- SrLaAgS3 (Pnma): evGW0 calculated energy band gap 3.63 eV
- TmAuW₂O₈ (P2/c): an optimally tuned hybrid (remark: 4f levels left out) calculated energy band gap 2.90 eV
- LiCd2GaTe4 (I-4): HSE06 hybrid DFT calculated energy band gap 1.92 eV
- PtMo₇Se₁₆ (P1): HSE06 hybrid DFT calculated energy band gap 0.70 eV